formula	theory	result
Σ9(221) grain boundary in Mo, second form, with its roomy atom taken out	PET-MAD (a learned potential)	E_seg per defect -2.79 eV; grain boundary excess energy 2.02 J/m^2; excess volume 0.198 angstrom
As for Ge in the film (site 17, with 5 Ti, 1 Ge and 3 Si as neighbours) at a contact of amorphous Ti0.50(Si,Ge)0.50 on Si0.5Ge0.5, wide sample 3	a tunnelling model on HSE06 + SOC	base-10 logarithm of the contact resistivity in Ω·cm² -8.80
Σ11(113) rhodium grain boundary containing an interstitial silicon impurity at site 1	r²SCAN (on a learned potential's structure, mesh ang: 32)	E_seg per defect -0.379 eV; grain boundary excess energy -0.0148 J/m^2
B for Si in plane 3 (site 2, with 2 Ge and 2 Si as neighbours) at a contact of amorphous Ti0.62(Si,Ge)0.38 on Si0.5Ge0.5, sample 1	HSE06 + SOC	energy of segregation from the bulk -0.446 eV; ΔSBH for electrons 0.507 eV